Computed values

| compound | symmetry | case | method | remark | result |
|---|---|---|---|---|---|
| Cr₂TiTa₂C₅ | R3m | - | WC | - | mean density of states in a window of roughly ±0.2 eV centred on EF 0.617 states/eV per atom; spin polarization near the Fermi level 41.47 %; maximum spin magnetic moment on a single atom 1.454 Bohr magnetons |
| La₃Cd₄ | Immm | - | GGA-PBEsol | doubtful | mean density of states in a window of roughly ±0.2 eV centred on EF 0.894 states/eV per atom |
| Ta2Co | I4/mcm | -0.8% uniaxial strain along [001] | GGA-PBEsol | doubtful: the average over energy may be far from the value at the Fermi level itself, and can even change the other way | mean density of states in a window of roughly ±0.2 eV centred on EF 0.817 states/eV per atom |
| Pt₂NiCoAl₆ | P3m1 | - | optB88-vdW | - | mean density of states in a window of roughly ±0.2 eV centred on EF 0.344 states/eV per atom |
| Cu₂GeSe₂Te | Imm2 | - | GGA-PBEsol | - | mean density of states in a window of roughly ±0.2 eV centred on EF 0.086 states/eV per atom |
| Zr₂Co₂Ag | P4/mbm | - | r²SCAN | - | mean density of states in a window of roughly ±0.2 eV centred on EF 0.769 states/eV per atom; isotropic shear modulus μ (Hill approximation) 58.23 GPa; polycrystalline Young's modulus (Hill) 154.2 GPa; elastic tensor component C11 210.4 GPa; elastic tensor component C12 111.0 GPa; elastic tensor component C13 114.7 GPa |
| Ti3Ag2Al | P4/mmm | - | GGA-PBEsol | - | mean density of states in a window of roughly ±0.2 eV centred on EF 1.110 states/eV per atom; isotropic shear modulus μ (Hill approximation) 50.64 GPa; polycrystalline Young's modulus (Hill) 134.0 GPa; elastic tensor component C11 161.9 GPa; elastic tensor component C12 107.2 GPa; elastic tensor component C13 103.2 GPa |
| Mn₂Fe₅Ni₃ | P2/m | - | GGA-PBEsol | doubtful | mean density of states in a window of roughly ±0.2 eV centred on EF 0.969 states/eV per atom; spin polarization near the Fermi level -4.41 %; maximum spin magnetic moment on a single atom 2.482 Bohr magnetons |
| Mn₂FeCoC₄ | I4̄ | -3.6% strain along the [001] axis, no transverse cell relaxation | r²SCAN | - | mean density of states in a window of roughly ±0.2 eV centred on EF 0.480 states/eV per atom; spin polarization near the Fermi level -13.28 %; maximum spin magnetic moment on a single atom 1.205 Bohr magnetons |
| Y₅P₄S | Immm | - | PBEsol+U | - | mean density of states in a window of roughly ±0.2 eV centred on EF 0.177 states/eV per atom |
| ScPt₅As | P4/mmm | same cell size and shape as ScPt₅P | LDA | - | mean density of states in a window of roughly ±0.2 eV centred on EF 0.218 states/eV per atom |
| Ta₃Ni₄ | I4/mmm | uniaxial strain ε = -1% along [100] | LDA | - | mean density of states in a window of roughly ±0.2 eV centred on EF 0.522 states/eV per atom |